With LAK on r2SCAN geometries, we obtain for an O atom (bonded to 4 In at 2.10 to 2.33 Å) in reduced-density amorphous InGaZnO4 (ρ = 5.53 g cm⁻³) (defect-free, quenched sample 8) (remark: such values missed their lab check; a learned potential made the glass) a quadrupole coupling C_Q of ¹⁷O of 2.09 MHz.